When BaOCNI (Pnma) is calculated with r2SCAN shifted to the HSE06 gap, the real part of the refractive index for E ∥ a at 589 nm is 1.84, the index of refraction along b at a wavelength of 589 nm is 1.84 and the refractive index along the c axis at 589 nm is 2.01.

When InRu$_{5}$Sc$_{6}$ (Immm) is calculated with r2SCAN meta-GGA, the modulus of elasticity in shear is 61.6 GPa, the Young's modulus E is 161 GPa, the Poisson ratio (ν) is 0.30, the crystal density is 7.20 g/cm³, the bulk modulus B is 137 GPa and the universal anisotropic index is 0.08.

We ran r2SCAN meta-GGA on Pt$_{4}$Rh$_{4}$Cr (I4/mmm) and found that its number of electrons in occupied 3d states per Cr atom is 4.9, its occupied Cr 3d band centre relative to E$_{F}$ is -2.47 eV, its number of electrons in occupied 4d states per Rh atom is 8.2, its occupied Rh 4d band centre relative to E$_{F}$ is -3.00 eV, its number of electrons in occupied 5d states per Pt atom is 8.9 and its occupied Pt 5d band centre relative to E$_{F}$ is -3.79 eV.

We ran r2SCAN meta-GGA on ZnAg$_{4}$Mg$_{2}$Sr (R-3m) and found that its DOS(E$_{F}$) is 0.34 per eV per atom.

We ran r2SCAN meta-GGA on Sn$_{3}$Ta$_{4}$Sc$_{2}$C$_{3}$ (C2/c) and found that its number of electrons in occupied 5p states per Sn atom is 2.8, its occupied Sn 5p band centre relative to E$_{F}$ is -3.78 eV, its number of electrons in occupied 2p states per C atom is 3.3 and its occupied C 2p band centre relative to E$_{F}$ is -4.49 eV.

When NbSeS (R3m) is calculated with r2SCAN+rVV10, the modulus of elasticity in shear is 30.4 GPa, the Young's modulus E is 75.5 GPa, the Poisson ratio (ν) is 0.24, the crystal density is 5.38 g/cm³, the bulk modulus B is 37.3 GPa and the universal anisotropic index is 4.2.

When Ba$_{3}$VB$_{3}$O$_{9}$ (R-3) is calculated with HSE06 hybrid DFT, the computed smallest valence-to-conduction band separation at the same k-point is 3.17 eV.

We ran r2SCAN meta-GGA on BaAuIn6 (P4/mmm) and found that its unscreened Drude plasma frequency ħω_p is 4.85 eV, its minimum unscreened ħω_p over polarizations is 3.44 eV, its lowest plasmon excitation energy is 10.73 eV, its Q$_{LSP}$ (−ε′/ε″) at 633 nm is 0.08, its solar absorptance α$_{s}$ (opaque) is 35 % and its T$_{vis}$ of a 10 nm film is 18 %.

When Am$_{3}$GaO$_{6}$ (Cmc2$_{1}$) is calculated with r2SCAN meta-GGA, the net magnetization is 1.80 μB per atom.

We ran r2SCAN+U on kagome-staircase V$_{2}$Ni$_{3}$O$_{8}$ and found that its effective density of states in the valence band at 300 K is 1.3e+20 cm^-3, its separation of the two highest valence bands in the VBM spin channel is 0.01 eV and its absolute VBM↑–VBM↓ separation is 0.12 eV.

We ran r2SCAN meta-GGA on BiAg$_{4}$F$_{10}$ (I4/m) and found that its electric field gradient (EFG) V$_{zz}$ at silver nuclei is -16.5 ×10²¹ V/m², its electric field gradient asymmetry η at the silver nucleus is 0.26, its electric field gradient (EFG) V$_{zz}$ at bismuth nuclei is -1.93 ×10²¹ V/m², its electric field gradient asymmetry η at the bismuth nucleus is 0.00, its Bi quadrupolar coupling constant C$_{Q}$ (absolute value) is 19.7 MHz and its highest-frequency Bi NQR line is 3.28 MHz.

When Li$_{4}$HP$_{5}$O$_{15}$ (P-1) is calculated with r2SCAN meta-GGA, the bulk modulus B is 45.1 GPa.

We ran r2SCAN+rVV10 on U$_{2}$PaK$_{2}$S$_{6}$ (C2/m) and found that its effective density of states in the valence band at 300 K is 7.5e+20 cm^-3, its separation of the two highest valence bands in the VBM spin channel is 0.00 eV and its absolute VBM↑–VBM↓ separation is 2.68 eV.

We ran r2SCAN+U+rVV10 on MnCd$_{2}$CsBr$_{8}$ (P-1) and found that its electric field gradient (EFG) V$_{zz}$ at manganese nuclei is -0.74 ×10²¹ V/m², its electric field gradient asymmetry η at the manganese nucleus is 0.16, its Mn quadrupolar coupling constant C$_{Q}$ (absolute value) is 5.89 MHz and its highest-frequency Mn NQR line is 1.76 MHz.

We ran r2SCAN meta-GGA on ScYTeO$_{6}$ (P-31c) and found that its stiffness coefficient c$_{11}$ is 282 GPa, its stiffness coefficient c$_{12}$ is 127 GPa, its stiffness coefficient c$_{13}$ is 101 GPa, its stiffness coefficient c$_{33}$ is 174 GPa, its stiffness coefficient c$_{44}$ is 84.1 GPa and its stiffness coefficient c$_{15}$ is 17.8 GPa.

We ran r2SCAN+rVV10 on SnHgBaS$_{4}$ (Ama2) and found that its m$_{e}$* is 0.35 mₑ.

When IrRbCs$_{2}$Cl$_{6}$ (Fm-3m) is calculated with r2SCAN+rVV10, the m$_{e}$* is 0.98 mₑ.

We ran r2SCAN meta-GGA on Al$_{2}$Pd (Fm-3m) and found that its 450 nm reflectance is 41 %, its 550 nm reflectance is 87 %, its 633 nm reflectance is 91 % and its 650 nm reflectance is 92 %.

When Li2BaMg(PO4)2 (P-3) is calculated with r2SCAN meta-GGA, the average volume per atom is 11.1 Å³ per atom.

We ran r2SCAN meta-GGA on Pd$_{6}$BaAs$_{4}$ (P-6m2) and found that its Ba-5d N(E$_{F}$) per eV per Ba atom is 0.43, its Pd-4d N(E$_{F}$) per eV per Pd atom is 0.43, its As-4s N(E$_{F}$) per eV per As atom is 0.072 and its As-4p N(E$_{F}$) per eV per As atom is 0.63.

We ran r2SCAN meta-GGA on Al$_{2}$Co$_{7}$Sc$_{3}$ (R-3m) and found that its average volume per atom is 13.8 Å³ per atom.

We ran r2SCAN meta-GGA on Ga$_{4}$Au$_{7}$Y$_{3}$ (C2/m) and found that its number of electrons in occupied 4p states per Ga atom is 2.6 and its occupied Ga 4p band centre relative to E$_{F}$ is -3.36 eV.

When La$_{4}$GeSe$_{2}$S (Imma) is calculated with r2SCAN+rVV10, the mean Bader basin volume V$_{Bader}$ of La is 23.4 Å³, the mean Bader basin volume V$_{Bader}$ of Ge is 35.0 Å³, the mean Bader basin volume V$_{Bader}$ of Se is 33.5 Å³ and the mean Bader basin volume V$_{Bader}$ of S is 29.7 Å³.

When Nb$_{3}$GeC$_{2}$ (P6$_{3}$/mmc) is calculated with r2SCAN meta-GGA, the bulk resistivity times mean free path along the axis where the product is largest is 15.5 ×10⁻¹⁶ Ω m².